DFT results

Crystal	Space group	Theory	Mean atomic volume [Å3/atom]
V₅C₂	C2/c	r²SCAN	10.6
Cu₆AsSe	P4mm	r²SCAN+D4	14.7